At the r2SCAN meta-GGA level, γ-CuTi-type ZrAg shows a DOS near EF (about ±0.2 eV) of 0.543 states/eV per atom and an average electron speed at the Fermi level of 4.847 10⁵ m/s.
At the vdW-DF level, a 2D sheet of SnBiSbTe₄ shows a theoretical bandgap energy of 0.83 eV.
At the GFN1-xTB (tight binding) level, rock-salt titanium(III) nitride (Fm3̄m, no. 225) (ε_biax = +0.75% in the (110) plane) (remark: without LO-TO splitting) shows a highest phonon wavenumber at q = 0 (without LO–TO splitting) of 281 cm⁻¹.
In the lab, unstrained HfSe2 (P-3m1) shows a density of 7.46 g/cm³. In the lab, unstrained HfSe2 (hexagonal, P-3m1) shows a = 3.745, c = 6.16 Å. At the PBE+D3(BJ) level, 1T-hafnium(IV) selenide (ε_biax = +1.6% in the (0001) plane) shows a lattice constant a of 3.775 Å, a lattice parameter c of 6.039 Å, a ρ_calc of 7.497 g/cm³, an average distance from each atom to its closest neighbor of 2.679 Å, a minimum distance from Hf to its nearest neighbors of 2.679 Å and a d_max from Hf to its first coordination shell of 2.679 Å.